Computed values

* orthorhombic (Pca2_1) ZrO2(111) ferroelectric capacitor with Ru(0001) electrodes at zero bias, 6 cation planes thick, hcp Ru strained to fit the film, abrupt single-domain model, polarization counted from cubic fluorite, with 1/2 O removed for each outermost cation at its top interface, polarized toward the top interface: r2SCAN+rVV10 (remark: not checked against measurements) zero-field out-of-plane polarisation of the structure at the film centre, referenced to the cubic fluorite phase 29.5 μC cm⁻², electric displacement field at the center of the film 29.1 μC cm⁻², mid-film strain along the film normal, referenced to bulk with identical in-plane lattice constants 0.1 %, average out-of-plane polar off-centering of cations relative to anions in the bulk 0.17 Å
* wurtzite-phase Al0.67Sc0.33N(0001) layer between two molybdenum (110) contacts held at the same potential, 8 cation planes thick, ordered alloy with zigzag chains of the rarer cation, bcc Mo strained to fit the film, abrupt single-domain model, with 1/3 H added for each outermost cation at its top interface, polarized away from the top interface: r2SCAN+rVV10 (remark: not checked against measurements) zero-field OOP polarization of the mid-film geometry (layered-hexagonal ref.) 108.3 μC cm⁻², electric displacement field at the center of the film 109.2 μC cm⁻², mid-film strain along the film normal, referenced to bulk with identical in-plane lattice constants 0.3 %, average out-of-plane polar off-centering of cations relative to anions in the bulk 0.50 Å
* a shorted capacitor of wurtzite Al0.67Sc0.33N (0001) between Ru(0001) electrodes, 8 cation planes thick, ordered alloy with zigzag chains of the rarer cation, hcp Ru strained to fit the film, abrupt single-domain model, with 1/3 N removed for each outermost cation at its top interface, polarized away from the top interface: r2SCAN+rVV10 (remark: not checked against measurements) zero-field OOP polarization of the mid-film geometry (layered-hexagonal ref.) 109.2 μC cm⁻², electric displacement field at the center of the film 110.4 μC cm⁻², mid-film strain along the film normal, referenced to bulk with identical in-plane lattice constants 0.5 %, average out-of-plane polar off-centering of cations relative to anions in the bulk 0.50 Å
* shorted capacitor of polar (Pca21) Hf0.5Zr0.5O2 (001) on Ti-ended TiN(111) and under Ir(111), 8 cation planes thick, ordered alloy, rock-salt TiN and fcc Ir strained to fit the film, abrupt single-domain model, polarization counted from cubic fluorite, polarized away from the top interface: r2SCAN+rVV10 (remark: not checked against measurements; the top electrode is strained by up to 6.9%; the film became distorted at an interface) zero-field out-of-plane polarisation of the structure at the film centre, referenced to the cubic fluorite phase 35.7 μC cm⁻², electric displacement field at the center of the film 31.5 μC cm⁻², mid-film strain along the film normal, referenced to bulk with identical in-plane lattice constants 0.6 %